Computed values

scandium–tungsten neutral-atom pair in isolation, lowest electronic state found, relative to the separated-atom limit by scalar-relativistic CCSD(T) (remark: not checked against measurements) => two-body interaction energy at 0.4 Å separation 4009.8 eV, two-body interaction energy at 0.45 Å separation 2798.7 eV, two-body interaction energy at 0.5 Å separation 2003.5 eV, two-body interaction energy at 0.6 Å separation 1098.1 eV, two-body interaction energy at 0.7 Å separation 631.7 eV, two-body interaction energy at 0.8 Å separation 368.5 eV